DFT results

## (101)-oriented alpha-cristobalite SiO2 with 4.9 Q3 Si-OH surface sites per nm², band of the Si-O stretch of OH bonded to Si (mixed with the motion of the slab's own bonds; the higher in wavenumber of 2 such; one mode per cell) at the reacting site before the step O-Hf(C5H5)(NMe2)2* → O-HfH(C5H5)(NMe2)* + MeN=CH2 (earlier: HfCp(NMe2)3 binds at O-H and loses NMe2 as HNMe2), supercell cross-section 1.6 nm²
PBEsol results
remark: not checked against measurements
infrared intensity (per cell, field normal to the surface): 22 km/mol

## a-In-Zn-O (cation ratio In:Zn = 1:5), O atom (bonded to 3 In and 2 Zn; 3.06 Å from the defect) at interstitial H (charge +1; as a hydroxyl; nearest metals Zn at 2.4 Å, Zn at 2.4 Å, Zn at 2.6 Å, Zn at 2.7 Å and Zn at 2.7 Å)
HSE06 on r2SCAN geometries results
remark: such values missed their lab check; a learned potential made the glass
quadrupole coupling C_Q of ¹⁷O: 3.10 MHz